compound	symmetry	method	ΔH_f [eV atom⁻¹]
elpasolite K₂NaVF₆	-	r2SCAN+U	-3.19
hexagonal KCu₃S₂	P6̄m2	DFT-HSE06	-0.60
orthorhombic LiAl(CN₂)₂	Pbcn	r2SCAN+D4	-0.69
trigonal Pt₃SbTe₂	P3̄m1	r2SCAN+rVV10	-0.34